DFT results

compound & symmetry & system & theory & avg. NN distance r$_{NN}$ [Å] & average Rh-site bond length (3 nearest neighbors) [Å] \\
\hline
LaRhGe & #187 & keeping the LaNiGe lattice & r²SCAN & 2.662 & 2.384 \\